Calculated properties

We ran phonons at Γ and the response to a field (r2SCAN) on bismuth dioxide (BiO2) (space group C2/c) and found that its εs (AMSET input) is 26.2 and its effective POP energy is 48 meV. When Ca4FeO5 (space group C2/m) is calculated with r2SCAN+U, the density is 3.78 g/cm^3 and the signed distance to the hull of all other phases (positive above) is 35 meV atom⁻¹.